Computed values

According to r²SCAN, HfTa₂Sn (#11) has a calculated band gap in the presence of spin-orbit coupling of 0.00 eV.

According to HSE06, Ba2PtBi2 (C2/m) has a calculated band gap in the presence of spin-orbit coupling of 0.00 eV.

At the r²SCAN+rVV10 level, CaIn₂Sb (#123) shows a calculated band gap in the presence of spin-orbit coupling of 0.00 eV.

According to r²SCAN, Ca₂PtIn₈ (#123) has a calculated band gap in the presence of spin-orbit coupling of 0.00 eV.